* Mn3Ni6InGa2 (space group P-3m1), (10-10) surface, 3.6 Å film: DFT (PBE) work function 4.14 eV
* LuOs2Si2 (space group I4/mmm), (100) surface, 4.1 Å film: DFT (PBEsol) work function 4.66 eV
* rutile VO2 (space group P42/mnm), (001) surface, 5.7 Å film: DFT (PBE) work function 4.86 eV [observed: VO2 (P21/c): work function = 4.81 eV]
* NiFe (11-20) (space group P-6m2), 6.2 Å thick film: DFT (PBE) work function 3.87 eV
* Heusler ScCu2In (space group Fm-3m), (110) surface, 6.8 Å film: WC work function 3.95 eV
* HfZrSi4 (space group Pmma), (100) surface, 5.5 Å film: DFT (PBE) work function 4.30 eV
* Ge3C (11-20) (space group P63mc), 5.5 Å thick film: DFT (PBE) work function 4.60 eV
* YVS6 (space group Pm), nanosheet, thickness of 2 layers: r2SCAN meta-GGA (remark: doubtful) work function 6.10 eV